{"compound": "Ca2Cl2Cu2O4Yb", "space_group": "I4/mmm, No. 139", "method": "HSE06 hybrid DFT", "calculated band gap [eV]": 0.0}
{"compound": "Gd6PuO12", "space_group": "R-3", "method": "r²SCAN+U", "largest spin moment within a sphere [μB]": 6.84}